Simulation summary

* Cl–H bond cleavage in HCl* on Si-terminated NbSi2(10-12) precovered to 13.7 O per nm², supercell area of 1.53 nm²: r2SCAN+rVV10//rev-vdW-DF2 (remark: not checked against measurements; the surface itself rearranges; the layer rearranges into a lower form than its reference; an adsorbed state may be short-lived; only a state on top of the layer, and a chemisorbed one may have been missed; the layer has a lower arrangement that the search missed; may include a further rebuilding of the surface) surface reaction energy ΔE, each adsorbate in its own cell -2.53 eV